[GGA-PBEsol] orthorhombic TaVCN in Pmm2, 2/2 SL: mean interatomic distance between carbon and its 6 nearest neighbouring atoms = 2.163 Å